ωB97X-D3(BJ) gives gaseous OsI4⁺ (doublet, cation of: osmium tetraiodide) (remark: the ion may have a lower form) a zero-point energy of 0.079 eV, a harmonic frequency of the softest vibrational mode of 44 1/cm and a highest ν_harm of 280 1/cm.

HSE06 gives N substituting for O together with added H near the amorphous SiO2/amorphous InGaZnO4 interface (structural model 2) (1.8 Å into the a-SiO2 from interface 1) (remark: one site in one model) a net spin magnetic moment in charge state 0 of 0.00 Bohr magnetons.

optB88-vdW//rev-vdW-DF2 predicts that CH3C(CH)OH adsorbed on Ru(10-15) (remark: the same calculation in rev-vdW-DF2 missed its lab check) has a formation energy (gas-phase references: CH4, H2O, H2) of 1.89 eV.

r2SCAN predicts that a Ga atom (neighbours O at 1.84, 1.86, 1.87 and 1.89 Å; nearest metal Ga at 3.07 Å; 6.39 Å from the defect) at an O vacancy holding one H (charge 0; as H on metal; the missing O was bonded to 1 In and 2 Zn; nearest metals Zn at 1.9 Å, In at 2.4 Å, Zn at 2.9 Å, Ga at 3.1 Å and Ga at 3.4 Å) in InGaZnO4 in a low-density amorphous state at 5.24 g/cm³ (remark: not checked against measurements; a learned potential made the glass; the structure isn't a minimum in HSE06; this method's Ga and In couplings were 30 to 70% too small in two measured radicals; the isotropic part lacks core polarization; this form is never the stable one in HSE06) has an isotropic average Tr(A)/3 of the ⁶⁹Ga hyperfine tensor of 36.7 MHz, a ⁶⁹Ga principal HFCC (smallest in magnitude) of 35.2 MHz, an intermediate-magnitude ⁶⁹Ga A-tensor principal component of 35.7 MHz and a largest-magnitude principal value of the ⁶⁹Ga hyperfine tensor of 39.4 MHz.

r2SCAN + spin-orbit coupling + Boltzmann transport with a constant mean free path predicts that molybdenum diphosphide (MoP2) (space group Cmc2_1) (geometry optimized at the r²SCAN level, axis convention a < c < b) (remark: the same calculation in r2SCAN missed its lab check; so anisotropic that a polycrystal's value can lie far from the mean) has an apparent Hall density at T = 295 K based on the magnitude of the average RH of 0.695 ×10²² cm⁻³ and a μ_Hall/ℓ (T = 295 K, MFP ℓ in nm) of 1.87 cm²/(V s).

harmonic transition-state theory on rev-vdW-DF2 gives the reaction RuCl2* → RuCl* + Cl* on Al-terminated RuAl(100) (remark: this method missed its lab check on barriers) a log10 of the forward rate coefficient in s⁻¹ at 200 °C of 9.3, a log10 of the forward rate coefficient in s⁻¹ at 300 °C of 9.9, a log10 of the forward rate coefficient in s⁻¹ at 400 °C of 10.3 and a log10 of the reverse rate constant in s⁻¹ at 300 °C, per site at unit coverages of 4.7.

LAK with a full core hole on r2SCAN geometries gives an O atom (neighbours Zn at 1.95 Å (which has 4 O), Zn at 1.96 Å (4 O), In at 2.16 Å (6 O), In at 2.51 Å (5 O)) in amorphous In-Ga-Zn-O (In:Ga:Zn = 2:1:2) (quenched sample no. 3, free of defects, convolved with a 1 eV broadening function, energies calibrated on the observed peak of ZnO) (remark: not checked against measurements; a learned potential made the glass) a maximum cross-section σ_max of the 1st of 4 O K-edge absorption peaks of 0.89 Mb, an absolute height of the 2nd of 4 peaks in the oxygen K-edge absorption spectrum of 0.74 Mb, an absolute height of the 3rd of 4 oxygen K-edge absorption peaks of 0.59 Mb and an oxygen K-edge X-ray absorption cross section at peak 4 of 4 of 0.43 Mb.

r2SCAN gives layered hexagonal (held flat) GaN with Sc on 16.7% of the cation sites (clamped to the wurtzite phase's (0001) plane at -1% biaxial strain, one quasi-random Ga40Sc8N48 cell) (remark: not checked against measurements) a total energy relative to the wurtzite-structure film of 498.9 meV per formula unit.

r2SCAN gives a Ga atom (bonded to 5 O; to 4 O without the defect; 3.53 Å from the defect) at an O vacancy holding two H (charge 0; as two H on metals; the missing O was bonded to 3 Ga; nearest metals Ga at 1.6 Å, Ga at 2.0 Å, Ga at 2.1 Å, Ga at 3.5 Å and Ga at 3.5 Å) in amorphous Ga-Zn oxide (Ga:Zn = 5:1) (remark: not checked against measurements; a learned potential made the glass; with the core hole its sign may differ) a Ga 1s binding energy shift in the initial-state approximation, relative to the Ga mean in the pristine film of 0.42 eV and a Ga 1s binding energy shift in the initial-state approximation, relative to the same atom without the defect of 0.08 eV.

PBE0-D3(BJ)//ωB97X-D3(BJ) gives the dissociative (e,2e) reaction of gas-phase GeN leading to N⁺ and atomic Ge (parent molecule: germanium mononitride) (remark: not checked against measurements; an atom's spin-orbit lowering may be too small) a 0 K thermochemical threshold energy of 18.13 eV.

optB88-vdW//rev-vdW-DF2 predicts that the reaction MoH2(Cp)* → MoH(Cp)* + H* on Mo/N-terminated β-Mo2N(001) (remark: the same calculation in rev-vdW-DF2 missed its lab check) has a transition-state energy relative to the adsorbed reactant of 0.38 eV.

rev-vdW-DF2 gives the band of the rock of NH2 bonded to Hf and Si (2 modes per cell) at the reacting site after the step N-H* + Hf(NEtMe)4 → N-Hf(NEtMe)3* + HNEtMe on NH2-terminated α-cristobalite SiO2(101) (4.9 NH2/nm²) (1.6 nm² surface cell) (remark: such values missed their lab check in r2SCAN+rVV10; one of several forms of this termination; the product may have lower forms; less sure, as it couples to atoms that were held) an intensity-weighted mean harmonic frequency of 506 1/cm.

transition-state theory on optB88-vdW//r2SCAN+rVV10 predicts that the reaction O-H* + HfCp2Cl2 → O-Hf(C5H5)2Cl* + HCl (HfCp2Cl2 = dichlorobis(cyclopentadienyl)hafnium) on O-terminated TiN(111) with 1 ML O on the sites of the next N layer and H on 1/3 of the O atoms (0.93 nm² periodic slab, gas held at 10 Pa) (remark: not checked against measurements) has an Ea,des of the gaseous product at 250 °C (Arrhenius) of 0.42 eV and a 250 °C desorption rate constant of the gaseous product, as log10(k/s⁻¹) of 11.1.

RPBE on rescaled rev-vdW-DF2 geometries gives Ag in place of one Rh atom 4.3 Å below the Al/Rh-terminated RhAl(110) surface (remark: the same calculation in rev-vdW-DF2 missed its lab check on pure metals) a reaction energy ΔE for host + Ag(s) → Ag-substituted host + Rh(s) of 2.52 eV.

r2SCAN + spin-orbit coupling + Boltzmann transport with a constant mean free path gives C15 CaPd2 (space group Fd-3m) (r2SCAN lattice parameters and atomic positions) (remark: the same calculation in r2SCAN missed its lab check) an ordinary low-field Hall coefficient RH at 295 K (negative for electrons) of -1.21 ×10⁻¹⁰ m³/C.

r2SCAN predicts that the Σ61 (11 1 0)[001] symmetric tilt grain boundary in bcc W (remark: not checked against measurements) has an interfacial work of separation of 6.82 J/m2.

r2SCAN predicts that the Pt atom adsorbed on Si-terminated Pt2Si(001) (I4/mmm phase) (ideal bulk truncation, energetically most favorable termination) (remark: this method missed its lab check on pure metals' adatoms; this ideal face wouldn't be stable in equilibrium) has a barrier height for migration of 0.27 eV and an activation energy for diffusion (formation + migration), stoichiometric crystal at 300 °C of 1.03 eV.

rev-vdW-DF2 predicts that In(EtCp) adsorbed on bare Cu(111) (coverage 1.14 per nm², intact) (remark: the same calculation in r2SCAN+rVV10 missed its lab check) has an adsorption energy E_ads (negative = exothermic) of -1.33 eV.

PW6B95-D3(BJ)//ωB97X-D3(BJ) gives the reactant complex (RC) for the ligand-exchange reaction SiH2I2 + AlH3 → SiH3I + AlH2I in the gas phase (spin-zero state) (remark: not checked against measurements) a H(298 K) − ΣH(free reactants, 298 K) of -38.8 kJ mol⁻¹.

transition-state theory on rev-vdW-DF2 on r2SCAN+rVV10 geometries predicts that one H2O molecule in Ta2O5 in non-crystalline form (remark: not checked against measurements; a learned potential made the glass; may hold only below about 10^-4 Pa; for the intact gas, which may also react with the glass; uncertain by an order of magnitude or more; a real film may be far more permeable; in some cells a lower path may be missing, or the top is approximate, as no saddle converged, or the gas reacts beyond the saddle, or one of the path's saddles is unconfirmed, so the barrier may be too low) has a log10 P (P in mol m⁻¹ s⁻¹ Pa⁻¹, dilute gas, 25 °C, median of 5 cells) of -36.8.

HSE06 on r2SCAN geometries predicts that an O atom (bonded to 2 In and 2 Ga at 1.82 to 2.26 Å) in amorphous In-Ga-Zn oxide (In:Ga:Zn = 2:2:1) (defect-free, quenched sample 5) (remark: such values missed their lab check; a learned potential made the glass) has an oxygen-17 quadrupolar coupling C_Q of -3.03 MHz.

PBE0-D3(BJ)//ωB97X-D3(BJ) predicts that dissociative electron capture by SO2(OH) in the gas phase giving SO2 + OH⁻ (remark: not checked against measurements) has a 0 K thermochemical threshold energy of -0.22 eV.

PBEsol + Boltzmann transport gives bcc Mo(110) with an ordered adlayer of one H atom per primitive surface cell (1×1 lateral periodicity) (remark: the same calculation in r2SCAN missed its lab check; the layer's order was imposed; the layer has no moiré or disorder to scatter from) a non-specularity 1 − p of electron scattering (0 if specular) of 0.107, a ⟨Δρ·d⟩ per surface, average over current directions, thick film of 1.10 μΩ cm nm, a resistivity increase due to surface scattering times film thickness, per surface, for thick films carrying current along [001] of 1.04 μΩ cm nm and a resistivity increase due to surface scattering times film thickness, per surface, for thick films carrying current along [1-10] of 1.16 μΩ cm nm.

TASK predicts that interstitial O near the interface of amorphous HfO2 on amorphous InGaZn4O7 (4.3 Å into the amorphous HfO2 from interface 1, bonded to 2 Hf + 1 O at charge +2, bonded to 3 Hf at charge -2) (remark: one site in one model; not converged with the cell's size; the same calculation in HSE06 missed its lab check) has a (0/-2) charge transition level above the VBM of amorphous InGaZn4O7 of 1.09 eV.

harmonic transition-state theory on optB88-vdW//rev-vdW-DF2 predicts that the elementary step CH3CH* + * → CH3* + CH* on Rh(111) (remark: the same calculation in rev-vdW-DF2 missed its lab check on barriers) has a log10 of the forward rate coefficient in s⁻¹ at 200 °C of 3.2, a log10 of the forward rate coefficient in s⁻¹ at 300 °C of 4.9, a log10 of the forward rate coefficient in s⁻¹ at 400 °C of 6.1 and a log10 of the reverse rate constant in s⁻¹ at 300 °C, per site at unit coverages of 3.6.

ωB97M-V//ωB97X-D3(BJ) predicts that the gas-phase dissociative electron attachment e⁻ + SnMeBr3 → SnMeBr2⁻ + Br (remark: not checked against measurements) has a 0 K thermochemical threshold energy of -0.05 eV.

rev-vdW-DF2//r2SCAN+rVV10 predicts that the etch step *ReF2 + *F → ReF3(g) (the Re is an adatom, and takes F from the terrace) on Re(0001) at a terrace loading of 3.8 F/nm² (1.05 nm² supercell) (remark: not checked against measurements; a structure isn't fully relaxed) has a backward barrier from the adsorbed product state of 0.51 eV.

r2SCAN+rVV10 gives a freestanding nanosheet of polar Pmn2_1-phase HfO2 with (011) faces and 2 cation layers (indexed with a = 3.4 Å, b = 5.1 Å, c = 3.8 Å, no adsorbates, positive and negative faces defined by the polarization of the unrelaxed slab) (remark: not checked against measurements; the film left that phase as it relaxed, and what it became depends on the search) a CN_eff (cation layer 1 from the polarization's positive face) of 5.8 and a CN_eff (cation layer 2 from the polarization's positive face) of 5.8.

r2SCAN gives Na_Ga in gallium nitride (GaN) (μ_tot(q = +1) = 3 μB, μ_tot(q = 0) = 2 μB) (remark: the spin is unsure; such barriers missed their lab check, and real ones can be far lower) a classical barrier for hole capture at charge state 0 (configuration-coordinate diagram) of 0.03 eV and a Marcus hole-capture barrier, q = 0 of 0.03 eV.

HSE06 gives Sb_Si in beta-silicon nitride (most stable geometry for each charge state) (remark: not checked against measurements) a relaxation volume (charge state +1, electron reservoir at the VBM) of 9.6 Å^3, a relaxation volume at charge +1, Fermi level at the bottom of the conduction band of 11.9 Å^3, a dΔE_f/dε for (001) in-plane biaxial strain (positive in tension), q = +1, εF = 0 at the VBM of -239 meV/%, a strain derivative of the defect formation energy for uniaxial stress along [100] (tensile strain positive), charge state +1, EF at the VBM, minimum over defect orientations of -82 meV/% and a maximum strain derivative of the defect formation energy over orientations, uniaxial tension along [100], charge state +1, Fermi level at the VBM of -60 meV/%.

HSE06 ΔSCF on HSE06+D3(BJ) geometries gives an O atom (bonded to 3 Hf at 2.00 to 2.30 Å; 3.5 Å from the defect's centre; 6.7 Å into the amorphous HfO2 from the interface) at an O vacancy (charge +2; 6.1 Å into the amorphous HfO2 from the interface) in a stack of amorphous HfO2 on monolayer MoS2 (remark: atoms' shifts narrowly missed their lab check; one small model of the interface; includes a wider rearrangement of the stack) a ΔBE(O 1s) vs. the interior mean of defect-free amorphous HfO2 of 0.42 eV.

transition-state theory on r2SCAN+rVV10 gives one Kr atom in amorphous SiO2 with one OH group to six Si (modelled as Si36O75H6) (at one cell's bottleneck, in a ring of 9 Si and 9 O atoms, centred 2.09 Å from the nearest atom of the undisturbed glass, closest contact Kr to O 2.74 Å) (remark: not checked against measurements; the glass is a bond-switching model; uncertain by an order of magnitude or more; a real film may be far more permeable) a log₁₀ gas permeability in mol·m/(m²·s·Pa), that cell, dilute limit, 200 °C of -33.8 and a log₁₀ gas permeability in mol·m/(m²·s·Pa), that cell, dilute limit, 400 °C of -28.0.